DFT results

According to DD-r2SCANH, MgS (space group No. 186) has a theoretical bandgap energy of 5.7 eV. At the Boltzmann equation in PET-MAD, on a structure that the potential relaxed and DFT didn't level, 2H-WS2 (space group P63/mmc) (temperature: 300) shows an average κL at 300 K (MLIP, BTE) of 95.94 W/mK, a Tr(κL)/3 of the isotope-pure crystal at 300 K from the phonon Boltzmann equation with an ML interatomic potential of 123.87 W/mK, a mean relative phonon linewidth at 300 K (BTE, machine-learning potential) of 0.22 %, a relative weight of the Wigner coherence term in κ_lat at 300 K (BTE with an ML interatomic potential) of 0.04 %, a four-phonon scattering fraction for heat-carrying phonons at 300 K (BTE, MLIP) of 7.2 % and a κ-weighted median phonon MFP (MLIP, BTE, 300 K) of 263.3 nm. Measurements on it find a thermal conductivity of 53 W/(m K) (bilayer). According to r2SCAN+rVV10, Ag2SiS3 (space group No. 44) has a net spin moment of 0.0 μB/atom. According to r2SCAN+rVV10, Sn2HgMgP4 (space group No. 121) (temperature: 300) has a direction-averaged phonon thermal conductivity of the isotopically pure crystal at 300 K from the Boltzmann transport equation with r2SCAN of 6.00 W/mK, a r2SCAN+rVV10 four-phonon scattering fraction for heat-carrying modes at 300 K of 22 % and a cutoff MFP giving half of the total lattice thermal conductivity at 300 K by the BTE with the r2SCAN meta-GGA of 59.4 nm. At the r2SCAN+rVV10 level, TlCsGe2Te4 (11-1) (space group No. 14) shows a surface energy σ of 0.3 J m⁻². At the r2SCAN+U level, Cu2TlCsO2 (space group No. 59) shows a B0 of 23 GPa. At the HSE06 level, Li3Ag3PbBr8 (space group R-3m) shows a theoretical bandgap energy of 3.5 eV. According to r2SCAN+rVV10, BaBe(CN2)2 (space group Pnma) has a formation energy ΔEcp relative to the most competing phases of 19 meV/atom. At the r2SCAN+D4 level, Ge8Te7Se (space group No. 160) shows a volumetric mass density of 5.87 g/cm^3 and a formation energy ΔEcp relative to the most competing phases of 29 meV/atom. According to r2SCAN, Mo3LuLiO8 (10-10) (space group No. 186) has a work function of 4.5 eV. According to Boltzmann equation in PET-MAD, on a structure that the potential relaxed and DFT didn't, Be4S5 (space group No. 15) (temperature: 300) has an average κL at 300 K (MLIP, BTE) of 48.73 W/mK, a κL along the highest-κL direction (BTE, MLIP, 300 K) of 56.44 W/mK, a lowest directional lattice thermal conductivity at 300 K from the Boltzmann transport equation with a machine-learning interatomic potential of 35.47 W/mK, a max-to-min anisotropy ratio of the phonon thermal conductivity at 300 K from BTE calculations with a machine-learned force field of 1.59, a Tr(κL)/3 of the isotope-pure crystal at 300 K from the phonon Boltzmann equation with an ML interatomic potential of 50.98 W/mK and a mean relative phonon linewidth at 300 K (BTE, machine-learning potential) of 0.40 %. At the HSE06 with spin-orbit coupling where it matters, averaged at 300 K, over all directions level, ZrNbWO10As (space group No. 77) (carriers: holes) shows an average effective mass of holes with the HSE06 hybrid functional of 0.60 m₀. According to strained cells' stresses (r2SCAN), sulvanite-type VCu3Te4 (temperature: 600, bands: hse06, carriers: electrons, doping: 19) has a longitudinal modulus M passed to AMSET of 61 GPa. According to r2SCAN+U, NiCl2O6 (space group No. 4) (remark: the magnetic order is undecided) has a largest site-resolved magnetic moment of 1.72 μB, a Js of 0.19 T and an energy of the lowest non-ferromagnetic order relative to the ferromagnetic state of -1 meV per magnetic atom. According to HSE06, SiPF7 (space group No. 1) has a theoretical lowest direct bandgap of 7.79 eV. At the r2SCAN level, Ni7O8 (space group No. 225) shows a net spin moment of 0.0 μB/atom. At the r2SCAN+rVV10 level, Ru2TaMg (space group No. 225) shows a volumetric mass density of 11.34 g/cm^3, a formation energy ΔEcp relative to the most competing phases of 9 meV/atom, a cohesive energy (E_coh) of 6.23 eV atom⁻¹ and a D(EF) of 0.70 per eV per atom. According to r2SCAN+rVV10, Bi3SnLi (space group No. 166) has a ΔEf of -0.1 eV atom⁻¹. According to PBEsol, ZrNb3Ge2 (space group I4mm) has a ΔEf of -0.6 eV atom⁻¹. According to r2SCAN, PtZnO2 (201) (space group No. 115) has a surface energy σ of 1.3 J m⁻². At the a learned potential, harmonic, on a structure that the potential relaxed and DFT didn't level, NF3 (space group No. 217) shows a lowest Γ-point optical phonon frequency from a machine-learned potential (negative if imaginary) of -47 cm-1, a highest Γ-point phonon frequency without LO-TO splitting (machine-learning potential) of 1057 cm-1, a minimum phonon frequency over cell-doubling q-points with a machine-learned interatomic potential (negative values denote imaginary frequencies) of -40 cm-1, an imaginary soft-mode frequency from an ML potential (most negative value, 0 if none) of -47 cm-1 and a phonon ω_max (MLIP) of 1064 cm-1. At the r2SCAN+U level, Ti2Sb2O7 (space group No. 4) shows an atomic volume of 13 Å³ per atom. At the r2SCAN level, GaAgMg (space group No. 62) shows a net spin moment of 0.0 μB/atom. At the r2SCAN level, Bi3SbS6 (space group No. 12) shows a theoretical lowest direct bandgap of 1.64 eV. At the r2SCAN level, OsHo3O7 (space group No. 20) shows a ΔEf of -3.1 eV atom⁻¹. According to r2SCAN, LuBeScHfO6 (space group P21) has a volumetric mass density of 7.29 g/cm^3, a formation energy ΔEcp relative to the most competing phases of 207 meV/atom and a cohesive energy (E_coh) of 7.03 eV atom⁻¹. According to strained cells' levels (r2SCAN, without spin-orbit coupling), Mo3LaO6 (space group No. 2) (temperature: 900, bands: hse06, carriers: electrons, doping: 19) has an electron deformation potential of 1.3 eV. At the anisotropic Eliashberg theory in PBEsol level, TiMo2C2 (space group R-3m) shows an anisotropic Eliashberg Tc of 8.7 K. According to r2SCAN, MgLi (space group No. 227) has a ΔEf of 0.0 eV atom⁻¹. According to r2SCAN+rVV10, RhO2 (space group No. 87) has a current spin polarisation (positive for majority spin) of 0.00 %, an RMS Fermi velocity vF,rms of 1.40 10⁵ m/s, a minimum plasma frequency over all directions of 0.80 eV, a ρ0λ of 67.0 10⁻¹⁶ Ω m², a ρλ figure of merit along the optimum axis of 39.9 10⁻¹⁶ Ω m² and a resistivity–mean free path product along the least favorable axis of 101.5 10⁻¹⁶ Ω m². According to r2SCAN, rock-salt BaS (space group No. 225) has a theoretical bandgap energy of 2.6 eV. When it is measured, the band gap is 3.8 eV (rock salt, indirect). According to r2SCAN, AlCu3 (space group No. 139) has a current spin polarisation (positive for majority spin) of 0.00 %, a minimum plasma frequency over all directions of 8.28 eV, a maximum plasma frequency over all directions of 8.91 eV, a ρ0λ of 7.2 10⁻¹⁶ Ω m², a ρλ figure of merit along the optimum axis of 7.2 10⁻¹⁶ Ω m² and a resistivity–mean free path product along the least favorable axis of 7.3 10⁻¹⁶ Ω m².